Relaxed structures from a DFT study of interstitial N near the interface of SiO2 on Si3N4

They can include metastable forms and reference structures, such as a clean host or a free molecule. Learned potentials proposed many of the starting structures, and made any amorphous part.

A periodic cell (H11N82O75Si97, charge -3), relaxed in r2SCAN:
265
Lattice="11.3 0 0 0 11.3 0 0.0291 0.0511 25.4063" pbc="T T T"
O 6.296 10.086 0.106
Si 6.876 8.569 0.219
N 1.771 6.425 0.322
Si 3.213 9.673 0.296
O 10.522 10.54 0.296
O 8.929 5.935 0.394
N 10.71 7.824 0.409
Si 9.631 2.195 0.659
O 11.106 2.863 0.847
O 4.986 5.896 0.807
N 4.189 8.309 0.782
N 1.68 9.207 0.885
Si 1.18 1.947 1.031
Si 6.107 4.768 1.117
N 3.783 11.08 1.069
N 8.333 3.058 1.301
Si 3.471 3.804 1.344
Si 5.52 10.861 1.26
Si 9.994 6.596 1.422
N 6.285 0.995 1.569
O 2.552 2.509 1.676
N 5.084 3.469 1.719
N 9.265 0.805 1.801
N 6.647 7.901 1.795
Si 10.632 11.072 1.868
N 11.178 5.469 1.988
Si 1.505 6.095 1.952
Si 7.786 1.548 2.065
N 0.679 0.83 2.19
N 2.701 4.958 2.321
Si 5.042 8.338 2.339
N 7.107 5.24 2.458
Si 1.32 9.114 2.596
Si 5.516 2.097 2.696
Si 8.036 3.845 2.813
N 10.994 9.713 2.838
N 5.228 9.972 2.76
N 9.161 7.094 2.915
Si 3.77 10.916 2.86
Si 7.409 6.897 2.966
H 10.271 9.014 2.976
N 1.505 7.465 3.09
N 7.074 2.485 3.396
H 3.692 6.749 3.424
N 4.337 1.13 3.541
Si 10.975 4.599 3.471
N 2.397 10.111 3.521
N 4.416 7.417 3.648
N 0.872 3.405 3.715
Si 0.694 1.677 3.795
N 9.474 3.842 3.76
Si 2.408 4.219 3.838
H 9.729 1.911 4.109
N 10.445 1.265 4.409
N 11.181 5.977 4.639
Si 9.69 6.731 4.571
N 6.836 7.39 4.566
N 3.611 3.439 4.668
N 1.955 1.114 4.821
Si 1.421 6.815 4.767
Si 3.534 1.807 4.927
N 2.444 5.524 4.866
Si 5.241 7.173 5.145
Si 1.895 10.701 5.103
N 8.476 5.579 5.166
H 7.393 2.47 5.259
Si 9.029 4.022 5.489
N 0.314 10.435 5.666
Si 10.26 0.345 5.784
N 9.275 7.833 5.845
Si 7.794 6.885 5.927
N 8.058 2.719 5.996
N 4.928 5.659 5.961
Si 3.456 4.71 6.083
N 1.865 7.703 6.198
H 10.965 4.878 6.342
N 3.084 10.177 6.263
N 8.884 10.741 6.29
N 4.165 1.55 6.504
N 5.057 8.276 6.524
H 5.548 10.674 6.52
N 10.238 4.235 6.634
Si 3.354 8.537 6.787
Si 9.271 9.143 6.904
Si 4.283 11.215 7.012
N 10.743 0.903 7.295
N 2.241 5.187 7.446
Si 5.809 5.306 7.41
N 7.018 6.607 7.405
Si 0.354 10.681 7.371
Si 4.357 3.029 7.467
Si 7.426 2.529 7.605
N 6.071 3.589 7.657
Si 1.833 6.793 7.748
N 7.675 9.207 7.742
Si 6.312 8.174 7.839
Si 7.918 10.955 7.785
N 6.757 0.949 8
N 10.755 9.332 7.953
N 1.619 0.239 8.149
N 0.622 3.168 8.327
Si 10.29 3.799 8.253
N 3.158 7.731 8.325
Si 0.524 1.515 8.432
N 8.929 2.761 8.528
Si 2.027 4.046 8.695
N 4.191 11.059 8.745
N 4.915 5.589 8.832
N 3.363 3.018 8.914
N 0.6 7.012 8.97
N 8.887 11.203 9.181
Si 0.255 8.663 9.301
Si 5.619 0.565 9.407
Si 4.284 7.039 9.434
N 5.59 8.183 9.446
Si 2.583 11.07 9.469
Si 9.388 1.502 9.601
H 5.185 4.93 9.552
N 10.243 4.896 9.571
N 1.702 9.613 9.88
N 11.06 1.284 9.981
H 9.353 4.959 10.043
N 1.705 4.834 10.216
Si 0.267 5.775 10.196
N 6.504 10.631 10.235
N 5.224 1.753 10.438
Si 3.684 2.299 10.495
N 2.354 1.071 10.697
Si 8.048 11.193 10.663
Si 5.859 9.184 10.813
N 10.9 8.751 10.886
N 8.43 1.594 10.999
N 3.84 6.534 11.035
H 8.804 7.101 10.992
Si 0.658 0.919 11.371
Si 2.904 5.058 11.402
Si 1.168 9.276 11.468
Si 9.975 7.592 11.733
N 3.634 3.546 11.763
N 11.16 6.303 11.831
O 7.007 8.754 11.931
N 4.452 9.232 11.898
N 8.703 10.762 12.227
Si 3.752 7.692 12.3
N 0.928 10.723 12.298
N 2.026 8.075 12.407
Si 9.086 1.175 12.492
N 10.771 1.633 12.605
O 2.215 5.493 12.827
O 5.668 4.783 12.889
Si 1.13 6.684 12.94
Si 7.417 9.962 12.981
N 6.088 11.099 13.038
Si 4.584 3.577 13.213
N 9.609 8.213 13.283
Si 4.596 10.304 13.294
H 10.138 9.064 13.448
O 3.256 11.197 13.535
O 5.47 2.31 13.64
O 8.082 1.627 13.713
N 4.664 7.093 13.734
Si 1.694 10.8 13.807
Si 6.02 6.004 13.88
O 7.475 6.777 13.864
Si 6.529 1.173 13.957
Si 0.134 1.937 14.121
O 1.3 3.045 14.07
O 0.8 6.963 14.517
Si 8.42 7.977 14.483
O 3.679 3.8 14.591
N 7.56 9.463 14.634
O 0.872 0.586 14.653
O 1.561 9.48 14.699
N 4.832 9.586 14.886
O 10.343 2.354 15.223
Si 4.516 7.952 15.226
Si 2.308 3.326 15.324
O 6.191 5.204 15.298
O 6.404 0.553 15.478
Si 1.532 8.069 15.465
Si 6.28 10.212 15.614
O 3.051 7.646 15.824
O 9.137 7.788 15.904
O 2.452 1.913 16.19
O 1.594 4.445 16.272
O 5.642 7.44 16.314
O 10.525 5.808 16.722
Si 6.357 6.011 16.683
Si 10.344 2.139 16.823
O 0.819 8.3 16.886
O 0.103 0.995 17.236
O 8.838 1.734 17.193
Si 9.345 6.805 17.17
O 6.154 9.976 17.233
Si 1.711 0.934 17.311
Si 0.373 4.805 17.339
O 7.859 6.115 17.276
O 1.996 10.611 17.467
O 10.813 3.446 17.594
O 5.516 5.184 17.751
Si 1.225 9.303 18.106
O 4.717 2.823 18.308
O 9.604 7.674 18.519
O 6.909 0.717 18.638
Si 8.019 1.848 18.567
Si 5.871 10.81 18.599
O 2.282 1.612 18.671
O 7.288 3.291 18.652
Si 5.807 3.948 18.73
N 1.013 5.464 18.738
O 11.107 9.794 18.732
O 4.426 0.22 18.758
Si 3.837 1.7 19.08
O 2.064 8.462 19.233
O 10.829 5.54 19.363
Si 9.982 8.902 19.493
O 9.05 1.518 19.758
O 8.575 9.642 19.788
O 6.051 9.883 19.929
O 5.675 4.614 20.186
O 3.816 6.595 20.166
Si 0.618 5.086 20.503
Si 2.46 7.463 20.483
O 3.879 2.206 20.607
O 1.667 3.806 20.716
Si 7.377 9.846 20.868
O 10.607 8.746 21.003
Si 4.763 5.62 21.062
O 1.344 6.466 21.115
Si 8.964 0.993 21.287
Si 2.995 3.283 21.44
O 7.658 11.32 21.541
O 10.235 0.052 21.622
O 10.694 4.572 21.596
O 2.916 8.468 21.71
O 3.863 4.578 21.924
O 5.752 6.508 21.966
O 7.271 8.664 21.985
O 8.947 2.387 22.109
Si 10.84 9.934 22.11
O 1.115 10.242 22.355
Si 10.048 3.507 22.597
O 2.613 2.421 22.738
Si 6.804 7.345 22.852
Si 2.19 9.182 22.946
O 11.233 2.546 23.137
O 8.064 6.39 23.26
O 10.129 9.413 23.464
Si 1.402 2.845 23.688
O 1.433 4.522 23.79
O 1.272 8.131 23.782
O 9.303 4.225 23.861
O 3.665 6.484 23.995
O 3.214 9.803 24.053
N 6.111 7.726 24.372
Si 8.298 5.319 24.48
Si 2.524 5.44 24.577
H 9.465 1.73 24.716
O 1.605 1.777 24.898
O 6.885 4.723 25.049
Si 4.698 7.108 25.114
Si 9.965 9.226 25.058
O 3.372 4.201 25.193
O 8.439 8.861 25.301
Si 1.069 7.949 25.37

A periodic cell (H11N82O75Si97, charge -1), relaxed in r2SCAN:
265
Lattice="11.3 0 0 0 11.3 0 0.0291 0.0511 25.4063" pbc="T T T"
O 6.307 10.131 0.138
Si 6.88 8.61 0.23
N 1.795 6.444 0.334
Si 3.216 9.714 0.301
O 10.511 10.567 0.297
O 9.001 5.876 0.38
N 10.72 7.85 0.413
Si 9.635 2.24 0.673
O 4.995 5.917 0.803
N 4.189 8.35 0.814
O 11.089 2.93 0.928
N 1.678 9.248 0.873
Si 1.16 1.998 1.054
Si 6.126 4.794 1.085
N 3.778 11.133 1.089
N 8.311 3.086 1.289
Si 3.482 3.814 1.33
Si 5.511 10.9 1.28
Si 10.015 6.61 1.402
N 6.27 1.028 1.617
O 2.557 2.525 1.683
N 5.093 3.503 1.734
N 9.265 0.848 1.808
N 6.638 7.958 1.824
Si 10.623 11.104 1.858
N 11.208 5.498 2.001
Si 1.532 6.117 1.956
Si 7.782 1.582 2.069
N 0.675 0.866 2.212
N 2.722 4.951 2.34
N 7.113 5.273 2.436
Si 5.036 8.403 2.365
Si 1.306 9.178 2.565
Si 5.526 2.145 2.727
Si 8.042 3.883 2.797
N 10.981 9.755 2.842
N 5.21 10.042 2.801
Si 7.4 6.919 2.949
N 9.156 7.104 2.897
H 10.271 9.034 2.922
Si 3.76 11.005 2.883
N 1.48 7.53 3.07
N 7.086 2.533 3.411
Si 10.982 4.611 3.454
H 3.63 6.872 3.462
N 2.383 10.17 3.509
N 4.311 1.254 3.636
N 0.877 3.418 3.743
N 9.492 3.844 3.738
N 4.408 7.474 3.683
Si 0.705 1.685 3.821
Si 2.383 4.235 3.852
H 9.721 1.863 4.084
N 10.459 1.276 4.44
Si 9.661 6.72 4.536
N 11.163 5.992 4.643
N 6.828 7.378 4.581
N 2.416 5.661 4.735
Si 1.345 6.915 4.72
N 1.957 1.134 4.897
N 3.435 3.518 4.997
Si 3.523 1.854 5.104
N 8.443 5.554 5.119
Si 1.89 10.707 5.091
H 7.419 2.454 5.202
Si 5.244 7.204 5.156
Si 9.031 4.018 5.457
N 0.323 10.404 5.666
Si 10.277 0.307 5.773
N 9.269 7.78 5.85
Si 7.788 6.846 5.925
N 8.066 2.706 5.96
Si 3.308 4.984 5.965
N 4.868 5.662 6.023
N 1.851 7.7 6.207
N 3.072 10.14 6.234
N 8.914 10.682 6.272
H 10.858 4.993 6.367
H 5.551 10.673 6.414
N 5.064 8.272 6.553
N 4.175 1.532 6.684
N 10.178 4.297 6.653
Si 3.353 8.52 6.794
Si 9.294 9.086 6.897
Si 4.28 11.129 6.968
N 10.737 0.858 7.301
N 2.275 5.174 7.375
Si 5.793 5.272 7.438
N 7.006 6.555 7.402
Si 0.36 10.644 7.372
Si 7.468 2.489 7.55
N 6.063 3.545 7.647
Si 1.821 6.799 7.743
N 7.696 9.162 7.749
Si 7.98 10.899 7.752
N 6.796 0.872 7.915
Si 6.328 8.137 7.859
N 10.76 9.294 7.951
N 1.633 0.216 8.14
Si 4.672 2.553 8.086
Si 10.253 3.801 8.249
N 0.586 3.163 8.274
N 3.163 7.692 8.324
Si 0.528 1.499 8.406
N 8.926 2.721 8.505
Si 1.955 4.071 8.638
N 4.215 10.847 8.696
N 3.267 3.098 8.879
N 4.903 5.549 8.853
N 0.577 6.961 8.945
Si 5.661 0.377 9.237
N 8.878 11.175 9.19
Si 0.237 8.618 9.308
Si 4.293 7.022 9.448
Si 2.592 10.978 9.437
N 5.613 8.154 9.467
Si 9.4 1.474 9.595
N 10.218 4.864 9.594
H 5.263 4.985 9.616
N 5.098 1.867 9.708
N 1.69 9.56 9.869
N 11.083 1.276 9.965
H 9.364 4.846 10.132
N 1.701 4.839 10.169
Si 0.24 5.752 10.217
N 6.467 10.654 10.292
Si 3.569 2.312 10.421
N 2.412 1.012 10.662
Si 8.049 11.189 10.681
Si 5.857 9.151 10.85
N 10.895 8.706 10.893
N 8.425 1.594 10.982
N 3.858 6.508 11.038
H 8.79 7.069 11.044
Si 0.64 0.882 11.377
Si 2.916 5.041 11.361
Si 1.168 9.235 11.474
N 3.675 3.5 11.707
N 11.158 6.269 11.847
Si 9.966 7.56 11.776
O 7.037 8.759 11.929
N 4.456 9.199 11.91
N 8.7 10.772 12.235
Si 3.754 7.659 12.323
N 0.945 10.706 12.273
N 2.027 8.023 12.381
Si 9.071 1.19 12.498
N 10.771 1.629 12.584
O 2.216 5.437 12.783
O 5.626 4.77 12.917
Si 1.14 6.643 12.96
Si 7.427 9.96 13.005
N 6.077 11.09 13.027
Si 4.539 3.577 13.251
N 9.609 8.181 13.327
Si 4.598 10.272 13.323
O 3.259 11.172 13.518
O 5.403 2.274 13.607
H 10.216 8.961 13.561
O 8.03 1.654 13.679
N 4.649 7.075 13.752
Si 1.694 10.788 13.81
Si 6.004 5.989 13.921
O 7.454 6.775 13.906
Si 6.495 1.164 13.968
Si 0.107 1.947 14.121
O 1.194 3.135 14.143
O 0.822 6.927 14.527
Si 8.411 7.969 14.533
O 0.897 0.617 14.61
O 3.599 3.83 14.586
O 1.52 9.434 14.615
N 7.562 9.467 14.645
N 4.843 9.565 14.898
O 10.239 2.273 15.167
O 6.176 5.172 15.324
Si 4.495 7.936 15.256
Si 2.244 3.358 15.381
O 6.379 0.543 15.477
Si 1.497 8.083 15.505
Si 6.283 10.199 15.639
O 3.027 7.644 15.819
O 9.115 7.819 15.969
O 2.471 1.941 16.157
O 5.624 7.407 16.327
O 1.502 4.39 16.439
Si 6.339 5.983 16.718
Si 10.223 2.084 16.773
O 10.553 5.883 16.823
O 0.791 8.359 16.89
O 8.759 1.553 17.138
O 0.111 1.128 17.229
Si 9.32 6.837 17.237
O 6.199 9.94 17.24
O 1.913 10.655 17.184
Si 1.713 0.95 17.261
O 7.85 6.11 17.289
Si 0.203 4.717 17.407
O 10.478 3.479 17.512
O 5.512 5.147 17.786
Si 1.24 9.433 18.161
O 4.704 2.794 18.367
Si 7.995 1.77 18.536
O 2.287 1.593 18.643
O 7.304 3.236 18.573
O 10.949 9.793 18.561
Si 5.847 10.754 18.608
O 4.404 0.161 18.657
O 6.866 0.676 18.709
Si 5.83 3.894 18.744
O 9.637 7.512 18.677
O 0.614 5.079 18.916
Si 3.835 1.616 19.077
N 2.135 8.347 19.192
Si 9.992 8.9 19.475
O 2.011 9.847 19.623
O 9.067 1.485 19.705
O 8.544 9.568 19.779
O 6.018 9.842 19.943
O 5.783 4.543 20.216
O 3.852 6.431 20.275
Si 0.763 4.914 20.519
Si 2.533 7.387 20.525
O 3.927 2.026 20.642
O 1.847 3.723 20.72
Si 7.363 9.823 20.854
O 1.364 6.327 21.039
O 10.653 8.783 20.976
Si 4.86 5.506 21.131
Si 8.977 0.965 21.236
O 10.662 4.483 21.29
Si 3.142 3.146 21.496
O 7.676 11.3 21.51
O 10.265 0.072 21.616
O 2.933 8.358 21.787
O 8.943 2.38 22.04
O 4.025 4.413 22.006
O 5.817 6.43 22.034
O 7.241 8.677 22.004
Si 10.881 9.954 22.091
O 1.14 10.257 22.418
Si 10.037 3.509 22.46
O 2.646 2.364 22.8
Si 6.814 7.368 22.875
O 11.265 2.63 23.021
Si 2.211 9.177 22.951
O 8.116 6.485 23.3
O 10.139 9.43 23.449
Si 1.406 2.874 23.665
O 9.33 4.299 23.701
O 1.46 4.557 23.746
O 1.283 8.123 23.79
O 3.682 6.509 24.004
O 3.238 9.802 24.066
Si 8.338 5.344 24.438
N 6.112 7.764 24.395
Si 2.54 5.467 24.564
H 9.531 1.802 24.712
O 1.513 1.834 24.91
O 6.919 4.753 25.023
Si 9.97 9.249 25.037
Si 4.701 7.149 25.128
O 3.367 4.213 25.188
O 8.449 8.877 25.33
Si 1.079 7.969 25.371

A periodic cell (H11N82O75Si97, charge -1), relaxed in r2SCAN:
265
Lattice="11.3 0 0 0 11.3 0 0.0291 0.0511 25.4063" pbc="T T T"
O 6.303 10.15 0.137
Si 6.873 8.627 0.231
N 1.796 6.469 0.334
Si 3.208 9.744 0.296
O 10.507 10.586 0.309
O 8.933 5.95 0.397
N 10.72 7.863 0.413
Si 9.621 2.242 0.659
O 4.97 5.96 0.84
N 4.185 8.383 0.807
O 11.093 2.906 0.886
N 1.672 9.269 0.868
Si 1.169 1.988 1.048
Si 6.088 4.825 1.122
N 3.774 11.155 1.089
N 8.313 3.1 1.296
Si 3.467 3.826 1.335
Si 5.508 10.921 1.277
Si 9.998 6.629 1.401
N 6.263 1.051 1.616
O 2.548 2.539 1.703
N 9.256 0.859 1.826
N 5.072 3.527 1.765
N 6.634 7.976 1.826
Si 1.514 6.132 1.948
Si 10.613 11.12 1.872
N 11.189 5.505 1.986
Si 7.777 1.599 2.075
N 0.673 0.873 2.219
N 2.699 4.965 2.335
Si 5.031 8.422 2.362
N 7.098 5.289 2.457
Si 1.301 9.191 2.561
Si 5.518 2.161 2.734
Si 8.034 3.897 2.799
N 10.977 9.766 2.847
N 5.208 10.06 2.798
N 9.153 7.121 2.904
H 10.267 9.045 2.934
Si 3.757 11.018 2.88
Si 7.398 6.938 2.951
N 1.47 7.541 3.065
N 7.078 2.549 3.417
Si 10.975 4.617 3.443
H 3.636 6.878 3.455
N 2.382 10.178 3.503
N 4.307 1.261 3.637
N 0.869 3.427 3.743
N 9.489 3.851 3.735
N 4.407 7.488 3.68
Si 0.702 1.694 3.821
Si 2.374 4.243 3.848
H 9.714 1.853 4.079
N 10.46 1.283 4.445
Si 9.661 6.722 4.535
N 11.164 5.995 4.635
N 6.831 7.389 4.585
N 2.419 5.67 4.731
Si 1.344 6.92 4.713
N 1.953 1.14 4.899
N 3.429 3.522 4.989
Si 3.52 1.859 5.1
N 8.444 5.555 5.123
Si 1.892 10.712 5.085
H 7.425 2.456 5.2
Si 5.245 7.211 5.151
Si 9.036 4.018 5.453
N 0.326 10.402 5.661
Si 10.282 0.305 5.772
Si 7.79 6.847 5.925
N 9.274 7.777 5.852
N 8.076 2.703 5.958
Si 3.312 4.986 5.955
N 4.873 5.663 6.014
N 1.85 7.702 6.204
N 3.076 10.14 6.224
N 8.92 10.678 6.267
H 10.869 4.984 6.363
H 5.561 10.673 6.391
N 5.065 8.274 6.55
N 10.186 4.291 6.649
N 4.183 1.529 6.672
Si 3.354 8.52 6.788
Si 9.299 9.082 6.894
Si 4.291 11.124 6.95
N 10.742 0.851 7.303
N 2.28 5.167 7.365
Si 5.798 5.268 7.428
N 7.008 6.553 7.4
Si 0.365 10.638 7.367
Si 7.477 2.484 7.546
N 6.071 3.54 7.638
Si 1.826 6.791 7.732
N 7.699 9.16 7.745
Si 7.987 10.895 7.745
N 6.804 0.866 7.905
Si 6.33 8.136 7.852
N 10.766 9.288 7.946
N 1.641 0.206 8.134
Si 4.681 2.546 8.071
Si 10.259 3.791 8.242
N 0.593 3.153 8.269
N 3.167 7.684 8.315
Si 0.538 1.489 8.404
N 8.933 2.711 8.507
Si 1.963 4.061 8.625
N 4.227 10.836 8.678
N 4.905 5.538 8.843
N 3.272 3.083 8.861
N 0.583 6.948 8.935
Si 5.671 0.367 9.223
N 8.884 11.169 9.184
Si 0.248 8.606 9.294
Si 4.298 7.013 9.436
Si 2.607 10.964 9.423
N 5.615 8.147 9.458
Si 9.412 1.464 9.596
N 10.226 4.853 9.588
H 5.269 4.976 9.605
N 5.108 1.857 9.691
N 1.706 9.545 9.855
N 11.098 1.263 9.967
H 9.38 4.821 10.137
N 1.715 4.827 10.159
Si 0.252 5.737 10.204
N 6.474 10.646 10.284
Si 3.579 2.297 10.4
N 2.428 0.993 10.654
Si 8.057 11.175 10.674
Si 5.864 9.142 10.838
N 10.913 8.692 10.881
N 8.445 1.576 10.991
N 3.868 6.497 11.027
H 8.809 7.054 11.014
Si 2.934 5.023 11.347
Si 0.663 0.859 11.373
Si 1.188 9.212 11.458
N 3.705 3.488 11.675
N 11.17 6.254 11.834
Si 9.979 7.547 11.754
O 7.042 8.736 11.914
N 4.463 9.19 11.901
N 8.715 10.739 12.219
Si 3.77 7.645 12.311
N 0.977 10.676 12.27
N 2.041 8.005 12.376
Si 9.104 1.148 12.495
N 10.795 1.581 12.591
O 2.233 5.41 12.774
O 5.659 4.762 12.875
Si 1.157 6.616 12.935
Si 7.443 9.928 12.995
N 6.103 11.063 13.017
Si 4.599 3.543 13.196
N 9.613 8.179 13.295
Si 4.616 10.262 13.31
O 5.495 2.255 13.514
H 10.194 8.984 13.507
O 3.281 11.171 13.515
O 8.092 1.598 13.703
N 4.665 7.056 13.736
Si 1.724 10.755 13.803
Si 6.542 1.135 13.949
Si 6.027 5.97 13.891
O 7.472 6.757 13.862
O 1.319 2.992 14.047
Si 0.152 1.888 14.122
O 3.689 3.729 14.55
O 0.85 6.906 14.507
Si 8.424 7.944 14.507
O 0.879 0.526 14.633
N 7.569 9.442 14.641
O 1.609 9.414 14.656
N 4.847 9.551 14.886
O 10.347 2.305 15.199
Si 4.535 7.916 15.239
Si 2.314 3.285 15.318
O 6.199 5.159 15.295
O 6.391 0.532 15.462
Si 1.56 8.024 15.471
Si 6.284 10.188 15.634
O 3.077 7.606 15.844
O 9.145 7.77 15.919
O 2.45 1.877 16.177
O 1.619 4.43 16.236
O 5.69 7.411 16.288
O 10.562 5.805 16.709
Si 6.385 5.973 16.685
Si 10.347 2.122 16.812
O 0.827 8.29 16.869
O 0.101 0.971 17.221
O 8.834 1.752 17.179
Si 9.372 6.778 17.185
O 6.14 9.966 17.242
Si 1.709 0.916 17.322
Si 0.405 4.793 17.328
O 7.892 6.067 17.26
O 1.998 10.596 17.459
O 10.845 3.433 17.552
O 5.522 5.181 17.755
Si 1.224 9.291 18.101
O 4.704 2.835 18.326
O 9.613 7.646 18.536
O 6.915 0.713 18.61
Si 8.018 1.854 18.56
Si 5.867 10.817 18.61
O 2.275 1.611 18.67
O 7.28 3.291 18.66
N 1.052 5.444 18.726
O 11.101 9.775 18.716
O 4.423 0.23 18.762
Si 5.803 3.951 18.75
Si 3.829 1.706 19.094
O 2.068 8.458 19.225
O 10.852 5.488 19.331
Si 9.982 8.893 19.499
O 9.056 1.524 19.744
O 8.572 9.628 19.789
O 6.05 9.894 19.936
O 5.679 4.632 20.2
O 3.822 6.608 20.177
Si 0.624 5.091 20.506
Si 2.465 7.474 20.485
O 3.865 2.208 20.622
O 1.66 3.811 20.741
Si 7.38 9.86 20.869
O 10.615 8.763 21.009
Si 4.765 5.635 21.077
O 1.338 6.481 21.104
Si 8.969 1.012 21.277
Si 2.997 3.295 21.456
O 7.666 11.336 21.53
O 10.241 0.074 21.619
O 10.69 4.608 21.606
O 2.916 8.489 21.708
O 3.862 4.593 21.939
O 5.743 6.527 21.996
O 7.264 8.692 22.002
O 8.95 2.408 22.096
Si 10.844 9.958 22.107
O 1.117 10.271 22.363
Si 10.037 3.535 22.592
O 2.613 2.447 22.765
Si 6.793 7.38 22.864
Si 2.2 9.215 22.94
O 11.221 2.586 23.16
O 8.055 6.432 23.281
O 10.132 9.446 23.472
Si 1.394 2.882 23.695
O 1.434 4.559 23.814
O 1.289 8.156 23.781
O 9.274 4.239 23.861
O 3.675 6.533 24.011
O 3.22 9.846 24.056
N 6.108 7.78 24.395
Si 8.284 5.345 24.477
Si 2.539 5.478 24.572
H 9.473 1.757 24.725
O 1.593 1.823 24.922
O 6.863 4.77 25.062
Si 4.693 7.171 25.135
Si 9.965 9.267 25.06
O 3.393 4.239 25.195
O 8.444 8.898 25.342
Si 1.079 7.988 25.364
